HSE06 run on anatase TiO2 in I41/amd, vacancy of Ti next to interstitial H finished: binding energy Eb for (V_Ti-H_i)′′′ from V_Ti′′′′ + H_i^{•} (energy cost of separating the pair) = 1.13 eV
HSE06 run on α-quartz GeO2 in P3121, Hf on Ge's site next to a vacancy of O (remark: shallow levels aren't counted) finished: highest thermodynamically stable charge state = 2 e, lowest stable q = 0 e